DFT results

| Crystal | Space group | System | Functional | Result |
|---|---|---|---|---|
| orthorhombic Ba2CuGeSi2 | Fmmm, #69 | neutral antisite Cu on the Si sublattice (CuSi), 24-atom supercell | r²SCAN | N(E) within ~0.4 eV of E_F 0.428 states/eV per atom |
| orthorhombic Pd-Cu-Zn compound Pd3CuZn | Cmcm, #63 | - | MACE-MPA-0 (machine-learned potential) | E_f -0.3 eV per atom |
| trigonal Si2GeSn | P3m1, #156 | neutral antisite Sn on the Ge sublattice (SnGe) (next to 1 Si and 3 Sn), 36-atom supercell | r²SCAN | mean radial displacement of the defect's first coordination shell (positive outward) 0.139 Å; maximum host-atom displacement Δr_max 0.147 Å |
| orthorhombic Mg3HgTe2Se2 | Cmm2, #35 | - | HSE06 | θ_D^el 193.7 K |